Calculated properties

Crystal & Space group & Case & Functional & Remark & Result \\
\hline
NbAs (niobium arsenide) & I4$_{1}$md & (1 0 0) facet, 8.6 Å slab & HSE06 & - & WF 4.8 eV \\
InBNSb & P3m1 & Si substituting for N, under -1.2% of biaxial strain in the (0001) plane (on the ordered crystal's own axes), 11.1% Si & WC & - & density of states N(E) averaged over approximately E$_{F}$ ± 0.4 eV 0.137 states/eV per atom \\
NiAs-type PtSb & P63/mmc & - & PBE & - & density of states N(E) averaged over approximately E$_{F}$ ± 0.4 eV 0.469 states/eV per atom \\
Ge3Si3N8 & Cc & - & PET-OMat-S (machine-learned potential) & - & compression modulus 192 GPa \\
GaAlP$_{2}$ & R3m & Cd replacing Al, 1 of 7 replaced & PET-OMat-S (machine-learned potential) & - & ΔE$_{sub}$ 1.1 eV \\
CuPt-ordered GaAlAs$_{2}$(11$\bar{2}$0) slab & R3m & 10.0 Å slab & LDA & - & electron affinity χ 4.6 eV \\
ZrTiSe$_{4}$ & P2/m & Bi replacing Se (next to 2 Ti and 1 Zr), doped with 12.5% bismuth and biaxially strained by -1.5% in the (100) plane & PBE+D3(BJ) & - & density of states N(E) averaged over approximately E$_{F}$ ± 0.4 eV 0.456 states/eV per atom \\
ε-Cu3Sn & Pmmn & (100) surface, 4.3 Å film & r2SCAN & - & WF 4.6 eV \\
CaGa$_{4}$ & C2/m & - & PBEsol+D3 & doubtful: it includes the strain energy of another functional's geometry & E$_{form}$ -0.4 eV/atom \\
Y2O2BrCl & P4mm & - & PBE0@PBE & - & theoretical bandgap 6.9 eV \\
Fe2CoNi & P4/mmm & Zn substituting for Co, 25% Zn & LDA & - & density of states N(E) averaged over approximately E$_{F}$ ± 0.4 eV 1.172 states/eV per atom; degree of spin polarisation around E$_{F}$ -69.67 %; net spin magnetic moment per cell 29.19 Bohr magnetons; highest spin magnetic moment among all atomic sites 2.694 Bohr magnetons \\
Sr4HfZrO8 & P2/m & - & PBE & - & E$_{form}$ -3.1 eV/atom \\